{"compound": "ordered CdSe0.2Te0.8", "space_group": "I-4m2", "method": "DFT (PBEsol)", "harmonic average of the effective mass of holes over crystal directions [mₑ]": 0.140}
{"compound": "LaMnSb2 (lanthanum manganese antimonide)", "space_group": "P4/nmm", "method": "DFT-LDA", "mean atomic volume [Å³/atom]": 23.8}
{"compound": "Fe6In2SnSb", "space_group": "P-6m2", "method": "SevenNet-0 (machine-learned potential)", "remark": "without LO-TO splitting", "highest Γ-point phonon frequency [cm^-1]": 242}
{"compound": "GaAlAs2", "space_group": "C2/m", "method": "SG4", "mean atomic volume [Å³/atom]": 23.2}